Computed values

Q: What does PBEsol give for a random distribution of silicon vacancies in molybdenum disilicide (#139) (defect-to-lattice-site ratio 5.8:100, corresponding to 9% of the silicon positions)?
A: The root-mean-square displacement of the atoms from their lattice sites is 0.07 Å and the largest principal strain against the perfect crystal at equal volume (in any cell, uncertain by up to 2 points) is 1.4 %.

Task: estimate the DD-r2SCAN result for Se substituting for O in monoclinic hafnium oxide (oxygen site having 3 hafnium neighbours, mean distance 2.08 Å, excess of spin-up over spin-down worth 0 μB at charge 0 and 1 μB at charge -1) (remark: such values missed their lab check).
Answer: vertical photoionization energy (electron release from charge -1) 1.56 eV

Task: estimate the r2SCAN-D4//ωB97X-D3(BJ) result for gaseous CHF2CHF2 (name: 1,1,2,2-tetrafluoroethane) (remark: this method's mean absolute error is over its lab check's limit).
Answer: vertical ionization energy 12.02 eV

Q: What does r2SCAN give for LiIrB (#70) (r2SCAN-relaxed structure, a < b < c)?
A: The product ρλ of resistivity and mean free path (constant mean free path, along a) is 56.5 ×10⁻¹⁶ Ω m², the product ρλ of resistivity and mean free path (constant mean free path, along b) is 41.7 ×10⁻¹⁶ Ω m², the product ρλ of resistivity and mean free path (constant mean free path, along c) is 80.6 ×10⁻¹⁶ Ω m² and the product ρλ of resistivity and mean free path (constant mean free path, from the conductivity's mean over directions) is 55.5 ×10⁻¹⁶ Ω m².

Q: What does HSE06//r2SCAN+rVV10 give for the removal of one surface atom as H2O(g) on initially adsorbate-free β-Ga2O3(010) surface in a rearranged configuration, at an adsorbed HCl loading of 10.2/nm² (1.37 nm² surface cell) (remark: not checked against measurements; a rebuilt layer, which a real surface needn't reach; an upper bound)?
A: The removal energy (at the easiest site found, with any ligands taken from the surface) is 0.36 eV.

Task: estimate the TASK on r2SCAN geometries result for Si3Ge (P-4m2) with Al on 1.56% of the Ge sites (1.9×10²⁰ cm⁻³) (ordered alloy, periodic array of neutral dopants, at the undoped r2SCAN lattice, no spin-orbit coupling) (remark: not checked against measurements).
Answer: band velocity relative to the undoped band's (corrected for the array's band folding, at the Fermi surface) 0.98, spectral weight kept by the unfolded band (at the Fermi surface) 85 %, share of the band on Al (at the Fermi surface) 1.5 % and share of the band on the replaced atom before doping (at the Fermi surface) 0.6 %

Task: estimate the ωB97M-V//PBE0-D3(BJ) result for the gas-phase reaction BiH2(NiPr2) → BiH3 + iPrN=CMe2 (remark: not checked against measurements).
Answer: activation enthalpy at 298 K (one step) 233.4 kJ/mol, Gibbs energy of activation at 298 K and 1 bar (one step) 234 kJ/mol, Gibbs energy of activation at 500 K and 1 bar (one step) 233 kJ/mol and Gibbs energy of activation at 700 K and 1 bar (one step) 233 kJ/mol

Task: estimate the r2SCAN result for Sc-doped wurtzite GaN with Sc on 16.7% of cation sites ((0001) growth plane, 0% biaxial strain, disorder represented by a single quasi-random Ga40Sc8N48 supercell) (remark: the same calculation in r2SCAN+rVV10 missed its lab check).
Answer: optical permittivity perpendicular to c 5.58 and optical permittivity along c 5.73

Q: What does r2SCAN+rVV10 give for the removal of one surface atom as AlF3(g) on F/RuAl(110) with 23.9 F atoms nm⁻² adsorbed on the originally clean surface (1.00 nm² surface cell) (remark: not checked against measurements; a rebuilt layer, which a real surface needn't reach; an upper bound; r2SCAN+rVV10's magnetism here may be an artefact)?
A: The removal energy (at the easiest site found, with any ligands taken from the surface) is 3.53 eV.

Q: What does harmonic transition-state theory on RPBE//rev-vdW-DF2 give for the formation of Si(CH3)(OC(CH3)(CHC(CH3)(O)))* and CH3* from Si(CH3)2(OC(CH3)(CHC(CH3)(O)))* on the Ni(111) slab?
A: The log10 of the forward rate constant in s⁻¹ (200 °C) is 5.8, the log10 of the forward rate constant in s⁻¹ (300 °C) is 7.0, the log10 of the forward rate constant in s⁻¹ (400 °C) is 7.8 and the log10 of the backward rate constant in s⁻¹ (300 °C, per site at unit coverages) is 7.0.

Task: estimate the DLPNO-CCSD(T)/CBS//B3LYP-D4 plus ωB97M-V/SMD solvation with no outer waters result for the aqueous equilibrium [MoF6(H2O)] + F⁻ ⇌ [MoF7]⁻ + H2O (remark: the same calculation in ωB97M-V/SMD missed its lab check; the method's mean absolute error on like measurements is 9.5 log units).
Answer: log10 of the binding constant at 25 °C 24.3

Task: estimate the scalar-relativistic r2SCAN result for an isolated pair of neutral B and Ir atoms (lowest electronic state found, relative to the separate atoms) (remark: not checked against measurements; lacks spin-orbit coupling, which matters here).
Answer: interaction energy (0.7 Å apart) 192.7 eV, interaction energy (0.8 Å apart) 112.2 eV, interaction energy (0.9 Å apart) 64.45 eV, interaction energy (1 Å apart) 35.53 eV, interaction energy (1.1 Å apart) 18.34 eV and interaction energy (1.2 Å apart) 8.018 eV

Q: What does LAK on r2SCAN geometries give for an In atom (bonded to 6 O; 3.77 Å from the defect) at an O vacancy holding one H (charge +1; as H on metal; the missing O was bonded to 1 In and 3 Ga; nearest metals Ga at 1.6 Å, Ga at 2.3 Å, In at 2.4 Å, Ga at 2.5 Å and Ga at 3.1 Å) in amorphous multicomponent oxide with In, Ga and Zn cations in a mole ratio of 1:3:2 (remark: such values missed their lab check, which had only other elements; a learned potential made the glass)?
A: The quadrupole coupling C_Q of ¹¹⁵In is 150 MHz.

Q: What does HSE06 on r2SCAN+rVV10 geometries give for 4H hexagonal KNbO3 (stress-free) (remark: not checked against measurements; the 4H hexagonal cell's phonons weren't tested)?
A: The energy relative to the perovskite phase is 359.3 meV per formula unit.

Q: What does r2SCAN+rVV10 give for TiO2:B (rutile, 2 B_Ti + 1 V_O in 8 f.u.) (lowest-energy configuration found, relaxed to zero stress, space group P1, parent rutile axes with a ≤ b) (remark: not checked against measurements; the rutile cell is probably only metastable; undoped rutile TiO2 comes out much too soft; includes local shifts around the defects)?
A: The mean polar displacement of Ti along a is 0.016 Å, the mean polar displacement of Ti along b is 0.039 Å and the mean polar displacement of Ti along c is 0.069 Å.

Q: What does ωB97M-V//ωB97X-D3(BJ) give for the HfCl(OH) + Cl⁻ channel of DEA to gaseous HfCl2(OH) (remark: not checked against measurements; the spin-orbit correction may lower a closed shell slightly too much)?
A: The thermochemical threshold energy at 0 K is 1.45 eV.

Q: What does LAK ΔSCF on r2SCAN geometries give for an O atom (bonded to 4 Al at 1.82 to 2.14 Å; 4.6 Å from the defect's centre; 4.0 Å into the amorphous Al2O3 from the electrode's outer plane) at an O vacancy (1.9 Å into the amorphous Al2O3 from the electrode's outer plane) in a stack of TiN(001)/a-Al2O3/TiN(001) stack with 5.2 extra O atoms per nm² (remark: atoms' shifts narrowly missed their lab check; one small model of the interface; the stack has a lower, rebuilt form; the oxide's binding energies are probably too high)?
A: The core-level O 1s binding energy (from the Fermi level, calibrated to one measured line) is 531.63 eV.

Q: What does LC-ωPBE-D3(BJ)/SMD//B3LYP-D4 with no outer waters and a literature proton hydration energy give for the dissociation of [Zn(C2H4NO2)(H2O)4]⁺ into [Zn(C2H4NO2)(OH)(H2O)3] and H⁺ in aqueous solution (ligand, in any protonation state: glycinate) (remark: the same calculation in ωB97M-V/SMD missed its lab check; the method's mean absolute error on like measurements is 4.1 log units)?
A: The pKa at 25 °C is 12.0.

Task: estimate the rev-vdW-DF2 result for a bilayer of α-In2Se3 (fourfold side up) on α-In2Se3 (fourfold side down) in AbBcA AcBbA stacking (at -4% biaxial strain, sites lettered from the bottom, anions in capitals) (remark: not checked against measurements; a layer's own planes slip at some shifts, so it may keep its form only by symmetry; sensitive to the choice of valence shells).
Answer: energy relative to AbBcA BaCcB stacking 88.61 meV per unit cell and interlayer spacing between the facing atomic planes 3.742 Å

Q: What does r2SCAN+rVV10 give for the reaction O-H* + Ru(chd)(CO)3 → O-Ru(CO)3(chd·H)* (Ru(chd)(CO)3 = tricarbonyl(1,3-cyclohexadiene)ruthenium) on methylated amorphous SiO2 (a model of SiOCH), with 2.8 Si-CH3 and 1.4 OH per nm² (1.45 nm² cell) (remark: this method missed its lab check on barriers; one patch of a glass that a learned potential made; the slab may have a lower form)?
A: The activation barrier (from the adsorbed state) is 1.30 eV and the transition-state energy (relative to the separated reactants) is 0.61 eV.

Task: estimate the r2SCAN on r2SCAN+rVV10 geometries result for a Pca2_1 ZrO2 (111) slab in vacuum (5 cation layers) (spontaneous polarization along c, positive termination takes up 2 OH⁻ and negative termination 2 H⁺, both per 46 Å²) (remark: not checked against measurements; sensitive to the arrangement of H).
Answer: vacuum level at the polarization's positive face minus that at its negative face 0.02 eV

Q: What does LDA give for a TiO2/HfO2 superlattice (rutile phase, (001) stacking) (stress-free stack of alternating 2- and 2-cation-plane slabs, P-421m, ideal rutile coordinates with b ≥ a, evaluated for one domain at 0 K and constant strain) (remark: the same calculation in r2SCAN+rVV10 missed its lab check; functionals give different space groups; undoped rutile TiO2 comes out much too soft)?
A: The permittivity between fields of ±1 MV/cm (normal to the layers) is 54.2, the polarization induced by 1 MV/cm (normal to the layers) is 4.71 μC/cm² and the energy density stored at 1 MV/cm (normal to the layers) is 2.34 J/cm³.

Q: What does scalar-relativistic ωB97M-V give for a neutral Mo atom interacting with a neutral Pt atom in vacuum (collision treated classically, repulsive wall only, lowest state found, as a function of relative translational energy) (remark: not checked against measurements)?
A: The momentum-transfer cross section (at 100 eV) is 4.95 Å², the momentum-transfer cross section (at 300 eV) is 3.34 Å², the momentum-transfer cross section (at 1000 eV) is 1.99 Å² and the momentum-transfer cross section (at 3000 eV) is 1.12 Å².

Q: What does r2SCAN-D4//ωB97X-D3(BJ) give for the gas-phase dissociation SiH3Me → SiH3 + CH3 (remark: not checked against measurements)?
A: The bond dissociation energy at 0 K is 3.45 eV.

Task: estimate the LAK on r2SCAN geometries result for the metal with the most spin at interstitial H (charge 0; with a neutral H atom or a hole on O) in amorphous multicomponent oxide with In, Ga and Zn cations in a mole ratio of 3:1:2 (remark: a learned potential made the glass; the isotropic part lacks core polarization; such forms are almost never the stable ones; most sites ionize in HSE06).
Answer: isotropic ⁶⁷Zn hyperfine coupling (mean over 8 sites where that is Zn) -36.0 MHz, isotropic ⁶⁷Zn hyperfine coupling (lowest of 8 sites where that is Zn) -63.0 MHz, isotropic ⁶⁷Zn hyperfine coupling (highest of 8 sites where that is Zn) -4.0 MHz and scatter (1σ) of the isotropic ⁶⁷Zn hyperfine coupling (over 8 sites where that is Zn) 20 MHz

Q: What does CCSD(T)//ωB97X-D3(BJ) give for the gas-phase dissociative electron attachment e⁻ + SiH2(NEtMe) → SiH2 + NEtMe⁻ (remark: not checked against measurements)?
A: The thermochemical threshold energy at 0 K is 2.32 eV.

Q: What does r2SCAN+rVV10 give for the etch step (*Si)2(*SiCl)SiCl + H2O(g) → (*Si)2(*SiCl)Si(OH) + HCl(g) (H2O replacing Cl) on Si(100)(2×1) with two Cl atoms per dimer (one on each Si) (1.18 nm² surface cell)?
A: The length of the new Si-O bond in the product is 1.64 Å.

Task: estimate the r2SCAN with semicore states result for an O atom (bonded to 2 In and 2 Zn at 1.99 to 2.19 Å) in low-density a-InGaZnO4 model with ρ = 4.75 g·cm⁻³ (pristine structure from quench run 6) (remark: such values missed their lab check; a learned potential made the glass).
Answer: quadrupole coupling C_Q of ¹⁷O -2.01 MHz

Q: What does optB88-vdW//rev-vdW-DF2 give for the reaction Ti(CH3CH(CH2)CH3)CpCl2* + H* → TiCpCl2* + CH3CH(CH3)CH3* on Al-terminated Al3Ti(110) (remark: this method puts whole depositions too far uphill)?
A: The reaction energy (each species adsorbed separately) is -1.38 eV.

Q: What does PBEsol give for the Ga–vacancy pair in bcc molybdenum (ground-state configuration along the migration path) (remark: this method missed its lab check)?
A: The lowest principal value of the elastic dipole (positive if it expands the crystal) is -13.4 eV, the middle principal value of the elastic dipole (positive if it expands the crystal) is -11.6 eV and the highest principal value of the elastic dipole (positive if it expands the crystal) is -11.6 eV.

Q: What does transition-state theory on optB88-vdW//r2SCAN+rVV10 give for the reaction [C4H9S]* + MoCl5 → Cl* + [C4H9S]MoCl4* at a full inhibitor layer of butanethiol (bound by BuSH → C4H9S* + ½ H2; 5.6 per nm²) on clean (100) surface of TiN (surface cell area 1.78 nm², p = 10 Pa) (remark: not checked against measurements; from a constrained structure, not a true saddle; the adsorbed precursor is ionized, so this holds only at about one per cell; the reference layer relaxed to a lower form; the top may be a constrained point on the way into the layer; with estimated vibrations)?
A: The Arrhenius activation energy of the reaction from the adsorbed state (400 °C) is 2.20 eV, the log10 of the rate constant of the reaction from the adsorbed state in s⁻¹ (400 °C) is -5.2 and the log10 of the forward rate per site in s⁻¹, ignoring the reverse reaction (400 °C) is -11.8.

Task: estimate the r2SCAN result for alumina (#167) (α-Al2O3 structure type, compressed along [10-10] under uniaxial stress conditions).
Answer: transverse strain (along [-12-10], at 12% compressive strain) 3.2 %, transverse strain (along [-12-10], at 14% compressive strain) 3.6 %, transverse strain (along [-12-10], at 16% compressive strain) 4.2 % and transverse strain (along [-12-10], at 18% compressive strain) 4.5 %